DFT results

Q: What does DFT (r2SCAN) give for AsBiO<sub>5</sub>Sr (P-1)?
A: The total (electronic + ionic) dielectric constant is 11.8.

Task: estimate the DFT (r2SCAN) result for HfMgO<sub>3</sub> (R-3).
Answer: total (electronic + ionic) dielectric constant 13.9

Task: estimate the DFT (r2SCAN) result for CaMg<sub>5</sub>Se<sub>6</sub> (C2/m).
Answer: total (electronic + ionic) dielectric constant 17.6

Q: What does r²SCAN and HSE06 give for BaCuAs2O7 (P21/c)?
A: The total (electronic + ionic) dielectric constant is 7.7.

Task: estimate the DFT (r2SCAN) result for Ga3AlO6 (R-3).
Answer: total (electronic + ionic) dielectric constant 13.1

Q: What does DFT (r2SCAN) give for Ba<sub>2</sub>CdO<sub>6</sub>W (C2/m)?
A: The total (electronic + ionic) dielectric constant is 27.6.

Q: What does r²SCAN+U and HSE06 give for MnO<sub>6</sub>SbSr<sub>2</sub> (I4/m)?
A: The total (electronic + ionic) dielectric constant is 17.0.

Task: estimate the DFT (r2SCAN) result for N<sub>2</sub>W (Fd-3m).
Answer: total (electronic + ionic) dielectric constant 23.9

Task: estimate the r²SCAN+rVV10 and HSE06 result for MnO<sub>6</sub>Pd<sub>2</sub> (P-31m).
Answer: total (electronic + ionic) dielectric constant 12.8

Task: estimate the r²SCAN+U and HSE06 result for Fe<sub>3</sub>O<sub>8</sub>VZn<sub>2</sub> (C2/m).
Answer: total (electronic + ionic) dielectric constant 14.9

Q: What does DFT (r2SCAN) give for hexagonal Ga<sub>2</sub>S<sub>3</sub> (P6<sub>1</sub>)?
A: The total (electronic + ionic) dielectric constant is 9.3.
In experiments on Ga2S3 (γ, F-43m), the static permittivity is 7.5 (298 K, infrared reflectivity).

Q: What does DFT (r2SCAN) give for F<sub>2</sub>Mg<sub>5</sub>O<sub>8</sub>Si<sub>2</sub> (P2<sub>1</sub>/c)?
A: The total (electronic + ionic) dielectric constant is 6.6.

Q: What does r²SCAN and r²SCAN+rVV10 give for GaSiS3 (P-31m)?
A: The total (electronic + ionic) dielectric constant is 14.0.

Q: What does r²SCAN and HSE06 give for Eu2H3Br (P-3m1)?
A: The total (electronic + ionic) dielectric constant is 13.0.

Q: What does DFT (r2SCAN) give for AgScSe<sub>2</sub> (P-3m1)?
A: The total (electronic + ionic) dielectric constant is 23.4.

Q: What does DFT (r2SCAN) give for Ca<sub>2</sub>Hf<sub>3</sub>O<sub>8</sub> (C2/m)?
A: The total (electronic + ionic) dielectric constant is 14.6.

Task: estimate the r²SCAN+rVV10 and HSE06 result for AgFO<sub>2</sub> (Cmcm).
Answer: total (electronic + ionic) dielectric constant 7.2

Q: What does r²SCAN+U and HSE06 give for FeO<sub>4</sub>Ta (C2/m)?
A: The total (electronic + ionic) dielectric constant is 16.6.

Q: What does PBEsol+U give for BaMn2P2 (I4/mmm)?
A: The total (electronic + ionic) dielectric constant is 24.9.

Task: estimate the r²SCAN and r²SCAN+rVV10 result for NbP<sub>2</sub>S<sub>8</sub> (Cmce).
Answer: total (electronic + ionic) dielectric constant 6.0

Q: What does DFT (r2SCAN) give for ordered Ga<sub>0.875</sub>Al<sub>0.125</sub>As (F-43m)?
A: The total (electronic + ionic) dielectric constant is 13.1.

Q: What does r²SCAN and r²SCAN+rVV10 give for GeHfS<sub>3</sub> (Pnma)?
A: The total (electronic + ionic) dielectric constant is 15.7.

Q: What does DFT (r2SCAN) give for RuP3 (P-1)?
A: The total (electronic + ionic) dielectric constant is 20.6.

Q: What does DFT (r2SCAN) give for YWN3 (R3c)?
A: The total (electronic + ionic) dielectric constant is 64.3.

Q: What does r²SCAN and HSE06 give for Li<sub>2</sub>MnS<sub>4</sub>Sn (Pc)?
A: The total (electronic + ionic) dielectric constant is 7.0.

Q: What does DFT (r2SCAN) give for gamma-Ge<sub>4</sub>O<sub>9</sub>Pb?
A: The total (electronic + ionic) dielectric constant is 14.1.

Q: What does DFT (r2SCAN) give for LaP<sub>5</sub> (P2<sub>1</sub>/m)?
A: The total (electronic + ionic) dielectric constant is 16.1.

Task: estimate the r²SCAN and r²SCAN+rVV10 result for C<sub>16</sub>H<sub>16</sub>CdN<sub>6</sub>O<sub>8</sub> (P-1).
Answer: total (electronic + ionic) dielectric constant 4.3

Q: What does r²SCAN and r²SCAN+rVV10 give for rock-salt HRb (Fm-3m)?
A: The total (electronic + ionic) dielectric constant is 7.1.

Q: What does DFT (r2SCAN) give for SrCa2F6 (I4/mmm)?
A: The total (electronic + ionic) dielectric constant is 7.2.

Task: estimate the DFT (r2SCAN) result for Ba<sub>4</sub>F<sub>6</sub>O (P4<sub>2</sub>/nmc).
Answer: total (electronic + ionic) dielectric constant 8.1

Task: estimate the r²SCAN and r²SCAN+rVV10 result for AgNbRb<sub>2</sub>Se<sub>4</sub> (Fddd).
Answer: total (electronic + ionic) dielectric constant 7.1